Calculated properties

ZnLa₂C₂ [I4/mmm] / AM05 (remark: doubtful: it includes the strain energy of another functional's geometry) / formation energy per atom 0.02 eV atom⁻¹
LiMgRh₈Zn₂Ga₄ [I4/mmm] / MACE-MPA-0 (machine-learned potential) / formation energy per atom -0.61 eV atom⁻¹
ordered Sn₄BiAs₀.₅P₁.₅ [Pm] / DFT (r2SCAN) / formation energy per atom 0.08 eV atom⁻¹
BaSrCaPbSe₄ [P1] / PET-MAD-S 1.6+D3(BJ) (machine-learned potential) / formation energy per atom -1.95 eV atom⁻¹